We ran optB88-vdW//r2SCAN+rVV10 on tetrakis(dimethylamido)hafnium adsorbed on a full inhibitor layer of methanesulfonic acid (bound by MeSO3H + OH* → CH3SO3* + H2O; 3.4 per nm²), less one molecule per cell, on OH-terminated amorphous SiO$_2$ (4.1 OH nm⁻²) (in-plane cell area 1.45 nm²) (remark: not checked against measurements; one patch of a glass that a learned potential made; the slab has a lower form) and found that its adsorption energy for molecular (undissociated) adsorption, negative if favourable is -1.02 eV.